Calculated properties

With PBEsol, harmonic, we obtain for YCuSe2 [P3m1] (element: Cu) a PBEsol frequency of the lowest zone-center optical mode (imaginary given as negative) of 83 cm^-1, a highest Γ-point phonon frequency without LO-TO splitting (PBEsol) of 223 cm^-1, a lowest cell-doubling zone-boundary phonon frequency from PBEsol (imaginary frequencies given as negative) of 33 cm^-1, a PBEsol minimum phonon frequency ω_min (negative if imaginary, otherwise set to 0) of 0 cm^-1, a PBEsol highest phonon frequency ω_max of 248 cm^-1 and a ⟨ωph⟩ from PBEsol of 141 cm^-1.